Simulation summary

Task: estimate the r2SCAN meta-GGA result for MoVS$_3$Se (Pm).
Answer: density of states within about 0.2 eV of the Fermi level 0.471 states/eV per atom

Q: What does r2SCAN+rVV10 give for MgIrRuNiC (Pmmm)?
A: The density of states within about 0.2 eV of the Fermi level is 0.791 states/eV per atom.

Q: What does HSE06 hybrid DFT give for Ti3NbCu2 (P4/mmm) (remark: doubtful: it includes the strain energy of another functional's geometry)?
A: The formation energy is 0.08 eV/atom.

Q: What does HSE06 hybrid DFT give for ordered Si$_{0.5}$Ge$_{0.4}$Sn$_{0.1}$ (Imm2)?
A: The longest distance from Ge to its first shell of neighbours is 2.578 Å.

Q: What does HSE06+D3(BJ) give for Sc$_2$Si$_4$O$_{11}$ (P$\bar{1}$)?
A: The calculated band gap is 6.00 eV.

Task: estimate the DFT (PBEsol) result for Ba2CaReO6 (I4/m).
Answer: formation energy -2.63 eV/atom

Q: What does HSE06 hybrid DFT give for Li$_2$MnSnSe$_4$ (I$\bar{4}$) (biaxially strained by +1.5% in the (110) plane)?
A: The largest spin moment on one atom is 4.473 μB.

Q: What does r2SCAN+SOC give for Ti$_2$Ir$_2$Co$_2$MgGa (P$\bar{4}$m2)?
A: The density of states within about 0.2 eV of the Fermi level is 0.329 states/eV per atom, the largest spin moment on one atom is 1.136 μB and the largest orbital moment on one atom, in size is 0.022 μB.